First-principles data

1. monoclinic Sc2Ge2O7 (scandium pyrogermanate) (C2/c), on the lattice of Al2Ge2O7: GGA-PBEsol me* 0.57 m0
2. orthorhombic InAl4P4As (Imm2): SOGGA11 (remark: doubtful) me* 0.34 m0
3. hexagonal CaGaAsO (P63mc), +0.75% shear strain between [0001] and [1-100]: HISS (remark: doubtful) me* 0.27 m0
4. trigonal BaZnO2 (barium zincate) (P3121), -1% uniaxial strain along [0001]: GGA-PBEsol me* 0.37 m0
5. triclinic CuV2O6 (copper metavanadate) (P-1), +1% uniaxial strain along [001]: r²SCAN (remark: doubtful) me* 3.58 m0
6. rhombohedral Cs2K2HgSb2 (R-3m): GGA-PBEsol me* 0.28 m0
7. rhombohedral Y2NiZnO6 (R-3): HSE me* 1.58 m0
8. trigonal SiP2O6F2 (P-3), -1.5% biaxial strain in the (0001) plane: r2SCAN+D3(BJ) me* 0.54 m0
9. triclinic C17H10N5O8Se4 (P-1): r2SCAN+D3(BJ) (remark: doubtful) me* 6.00 m0
10. monoclinic NaLiV2Se3S (C2/m), -1.5% biaxial strain in the (001) plane: r2SCAN+D3(BJ) me* 0.93 m0
11. tetragonal Mg2CuAlTe4 (I-42m): DFT-LDA me* 0.14 m0
12. monoclinic C6H8N2O3 (C2/c), at 3 GPa: DFT-LDA me* 3.33 m0